First-principles data

| compound | system | functional | remark | Si 2p3/2 BE (vs. E_F, one-point calibration to experiment) [eV] |
|---|---|---|---|---|
| adsorbate-free Cu (111) facet | Si atom (bonded to 2 H and 2 C, and to 2 Cu of the surface) of intact adsorbed SiH2Me2, adsorption density 1.14 nm⁻² | r²SCAN ΔSCF on r²SCAN+rVV10 geometries | its lab check passed, but had no case like this | 100.24 |